With r2SCAN+rVV10, we obtain for the reaction ZnEt2 → C4H9Zn* + H* (by C-H scission, with the H going to the surface's N; ZnEt2 = diethylzinc) on clean TiN(100) surface (A = 1.16 nm² per cell) (remark: the product is barely a minimum) a final-state (FS) bond length of the new H–N bond of 1.07 Å.